Calculated properties

formula & space group & system & theory & remark & result \\
\hline
amorphous In-Ga-Zn-O (In:Ga:Zn = 5:1:6) & - & nearest metal to an H on metal at an O vacancy holding one H (charge -1; with two electrons trapped on metals) & LAK ΔSCF on r2SCAN geometries & not checked against measurements; a learned potential made the glass; without the cell's charged background, about 0.2 eV higher per unit of positive charge; most sites may ionize in a larger cell; some sites include a lasting rearrangement of the glass; most sites are probably less stable than at charge +1 & core-level In 3d binding-energy shift (relative to its element's mean in the defect-free film, mean over 8 sites where that is In) -0.11 eV; core-level In 3d binding-energy shift (relative to its element's mean in the defect-free film, lowest of 8 sites where that is In) -0.53 eV; core-level In 3d binding-energy shift (relative to its element's mean in the defect-free film, highest of 8 sites where that is In) 0.24 eV \\
Nb_5/m-HfO₂(1̄11) with 2.3 terminal OH/nm² and 2.3 bridging OH/nm² & - & - & r2SCAN+rVV10 & this method missed its lab check; reactions weren't searched for, so a lower one may exist & energy of a form that breaks surface bonds, relative to the lowest intact form -2.60 eV \\
Si2N2O & Cmc21 & F on O's site next to F on O's site, charge -1, spin 1/2, about Cs symmetry, nucleus: F with 2 Si at 1.89 to 1.92 Å, part of the defect, 1.89 Å from the atom with the most spin & PBEsol on HSE06 geometries & this charge is never the stable one & net spin on the atom (in its Voronoi cell) 0.089 electrons \\
GaF₃(011̄2) plus one GaF₃ unit & - & reaction Ga* + PMe3(g) → Ga(PMe3)* at the added Ga atom (originally bonded to 6 F), 2.01 nm² surface cell & r2SCAN+rVV10 & not checked against measurements; a state may be metastable & reaction energy of the ligand's uptake -2.07 eV \\
SiCl4 adsorbed on Si-terminated IrSi(011) (axes b < a < c) precovered with 2.5 CH2CHCH2 per nm² & - & surface cell area 1.57 nm² & rev-vdW-DF2 & - & Cl-Si bond length within the adsorbate 2.04 Å \\
orthorhombic elemental phosphorus (P) & Cmce & black-phosphorus type, lattice parameters a < c < b, tensile strain along [010] with other stresses relaxed & r2SCAN+rVV10 & - & strain energy (at 1% tensile strain) 0.3 meV/atom; strain energy (at 2.5% tensile strain) 1.6 meV/atom; strain energy (at 5% tensile strain) 5.7 meV/atom \\
NiSi2 & Fm-3m & Ru on Ni's site, rich limits set by the pure elements or spontaneous vacancies, ignoring other compounds & r2SCAN meta-GGA & not checked against measurements & solution energy (Ni-rich, Ru from bulk Ru) -1.41 eV; solution energy (Si-rich, Ru from bulk Ru) -1.75 eV \\
cyclo[CH(SiI₂)CHCHCHCH](ads) → cyclo[CH(SiI)CHCHCHCH](ads) + I(ads) on Si-terminated HfSi(210) (axis convention b < c < a) & - & - & RPBE//rev-vdW-DF2 & - & activation barrier from the adsorbed reactant 0.02 eV \\
gaseous CoBr(CO)3 & - & name: bromotricarbonylcobalt & CCSD(T)//ωB97X-D3(BJ) & not checked against measurements; spin-contaminated & anion vertical detachment energy 2.65 eV \\
bare Ta(110) & - & reaction TaCl5 → TaCl4* + Cl* (dissociative adsorption), 1.23 nm² cell & r2SCAN+rVV10 & other bonds change too & zero-point correction to the reaction energy (from the separated reactants to the product) 0.02 eV \\
wurtzite GaN & P63mc & Fe on Ga's site next to a vacancy of Ga, net spin 3 μB at charge +1 and 2 μB at charge 0 & HISS & the spin is unsure; may be a broken-symmetry spin state; the carrier's state changes on the way, so the curve is extrapolated; the carrier changes its orbital on the way; from an extrapolated curve; such barriers missed their lab check, and real ones can be far lower & classical capture barrier from the configuration-coordinate curves (electron capture at charge +1) 1.97 eV \\
amorphous In-Ga-Zn-O (In:Ga:Zn = 1:4:1) & - & O atom (bonded to 1 In, 1 Ga and 2 Zn; to 1 In, 1 Ga and 1 Zn without the defect; 2.27 Å from the defect) at interstitial H (charge -1; as H on metal; nearest metals Ga at 1.7 Å, Ga at 1.8 Å, Ga at 2.6 Å, Zn at 2.7 Å and In at 3.1 Å) & r2SCAN meta-GGA & not checked against measurements; a learned potential made the glass; usually not the lowest form at this charge; without the cell's charged background, about 0.2 eV higher per unit of positive charge; with the core hole its sign may differ & initial-state O 1s binding-energy shift (relative to its element's mean in the defect-free film) -0.05 eV; initial-state O 1s binding-energy shift (relative to the same atom without the defect) -0.23 eV \\
adsorbed cyclic CH₂CH₂CHCHCH on the RuAl(110) surface exposing both Al and Ru & - & - & rev-vdW-DF2 & - & net Bader charge on the adsorbate -0.39 e; work function change on adsorption (one adsorbate per 1.01 nm²) -0.69 eV; highest harmonic wavenumber of the adsorbate 3062 cm-1 \\
amorphous In-Ga-Zn-O (In:Ga:Zn = 2:3:1) & - & O atom (neighbours Ga at 1.82 Å (which has 3 O), Zn at 1.97 Å (4 O), In at 2.26 Å (6 O); 1.74 Å from the defect) at an O vacancy (charge 0; the missing O was bonded to 1 In, 1 Ga and 1 Zn; nearest metals Ga at 1.4 Å, Zn at 2.0 Å, In at 2.0 Å, In at 3.3 Å and Zn at 3.4 Å), broadened by 1 eV, energy scale aligned to the experimental peak of ZnO & r2SCAN with a full core hole & not checked against measurements; a learned potential made the glass & peak cross-section of the O K-edge absorption (1st of 3 peaks) 0.98 Mb; peak cross-section of the O K-edge absorption (2nd of 3 peaks) 0.77 Mb; peak cross-section of the O K-edge absorption (3rd of 3 peaks) 0.59 Mb \\
Si₃N₄(0001) (β phase, clean surface) & - & band of the symmetric Si-C stretch of CH3 bonded to Si (one mode per cell) at the reacting site after the step SiMe3(NMe2) → SiMe3* + NMe2*, cell area 1.5 nm² & rev-vdW-DF2 & the product may have lower forms & mean length of the stretching bonds 1.878 Å \\
decomposition of SiBrI* to SiI* and Br* on the Sc/Si-terminated (010) surface of ScSi indexed with c < a < b & - & - & optB88-vdW//rev-vdW-DF2 & the same calculation in rev-vdW-DF2 missed its lab check; no saddle was found on the path; further bonds break past the saddle & energy of the proposed path's top above the adsorbed reactant 0.16 eV \\
surface-hydroxylated (0001) α-Al₂O₃ (areal density of bridging OH = 15.3 nm⁻²) & - & Ni atom (in C3NiO3; bonded to 3 C, and to O of the surface) of the adsorbed product of the step Ni(CO)4 → Ni(CO)3* + CO, surface coverage 0.73 nm⁻² & PBEsol ΔSCF on r2SCAN+rVV10 geometries & its lab check passed, but had no case like this; its calibration, in a metal, may not carry over; the product may have lower forms; less sure for a transition metal in a compound & core-level Ni 2p3/2 binding energy (from the vacuum level of the adsorbate-free surface, calibrated to one measured line) 859.22 eV \\
SiHMe3 adsorbed on hydroxylated β-Ga2O3(010), with 5.8 terminal OH and 5.8 bridging OH per nm² & - & intact molecule, surface coverage 0.73 nm^-2 & r2SCAN+rVV10 & - & net Bader charge on the adsorbate 0.05 e; vacuum level shift on adsorption -0.30 eV \\
encounter complex in the gas-phase protolytic reaction of RuF₅ with HCl yielding RuClF₄ and HF & - & S = 3/2 & PBE0-D3(BJ)//ωB97X-D3(BJ) & not checked against measurements & enthalpy at 298 K relative to the separated reactants -70.6 kJ/mol \\
c-indium sesquioxide & - & zinc–zinc complex (Zn_{In}–Zn_{In}), lowest formation energy configuration for each q & DD-r2SCAN & the pair may not be bound; not checked against measurements & relaxation volume (charge -2, Fermi level at the valence band top) -5.4 Å³; relaxation volume (charge -2, Fermi level at the conduction band bottom) -16.8 Å³; slope of the formation energy with tensile biaxial strain in the (001) plane (charge -2, Fermi level at the valence band top, minimum over orientations) 59 meV/%; slope of the formation energy with tensile biaxial strain in the (001) plane (charge -2, Fermi level at the valence band top, maximum over orientations) 66 meV/%; slope of the formation energy with tensile strain under uniaxial stress along [110] (charge -2, Fermi level at the valence band top, minimum over orientations) 11 meV/%; slope of the formation energy with tensile strain under uniaxial stress along [110] (charge -2, Fermi level at the valence band top, maximum over orientations) 30 meV/% \\
surface reaction SiH₃CH₃(a) → CH₃(a) + SiH₃(a) on Si-terminated CoSi₂(111) with Co preadsorbed at 5.4 atoms nm⁻² & - & surface cell area 1.12 nm² & r2SCAN+rVV10//rev-vdW-DF2 & the same calculation in rev-vdW-DF2 missed its lab check on clean surfaces' barriers; may include the slab's own magnetism; only an estimate, as no saddle converged; it binds differently on the clean surface & energy of the transition state less that on the clean surface, both relative to the gas -2.57 eV \\
non-polar orthorhombic HfO₂ (space group Pbcn) doped with 6.25 cat.% Y and charge-balanced by oxygen vacancies on 1.56% of oxygen sites & - & polar-phase (111) in-plane lattice, ε∥ = +3%, this phase in its lowest-energy epitaxial orientation, single quasirandom Hf₃₀Y₂O₆₃ supercell & r2SCAN+rVV10 & - & mean Bader charge of Y 2.25 e; mean Bader charge of Hf 2.73 e; mean Bader charge of O -1.37 e \\
otherwise clean GaN(10-10), with one Sc atom in the nearest like top site that isn't bonded to the site & - & reaction CH3* + H* → CH4(g) (recombinative desorption) at two bonded surface atoms (Ga-CH3 and N-H), 1.32 nm² cell & r2SCAN+rVV10 & this method missed its lab check on barriers & activation barrier 2.44 eV; reverse barrier (from the adsorbed products) 1.27 eV \\
BF3 adsorbed on bare hexagonal La2O3(0001) & - & coverage 0.83 per nm², intact & rev-vdW-DF2//r2SCAN+rVV10 & not checked against measurements & adsorption energy (negative if bound) -2.29 eV \\